Computed values

crystal  space group  case  functional  remark  result
dicobalt nitride (Co<sub>2</sub>N)  Pnnm, #58  (100)-oriented surface, 10.6 Å film  DFT-r2SCAN  doubtful: it includes the strain energy of another functional's geometry  surface energy σ 2.28 J/m²
Mg<sub>3</sub>Y<sub>3</sub>Cu<sub>2</sub>Ga  P31m, #157  -  DFT-PBEsol  -  electronic density of states near the Fermi level (within about 0.4 eV) 0.728 states/eV per atom
In<sub>6</sub>Ga<sub>2</sub>PtO<sub>8</sub>  Fm-3m, #225  Zn incorporated on the Ga sublattice (Zn<sub>Ga</sub>), 1 in 4  DFT-r2SCAN  -  cell parameter a 10.04 angstrom; average distance from the dopant site to its 4 nearest neighbors 2.012 angstrom; per-atom volume change ΔV/V<sub>0</sub> 0.334 %
ScHfIr<sub>2</sub>  Cmmm, #65  -  DFT-r2SCAN  -  V/N 17.1 Å³ per atom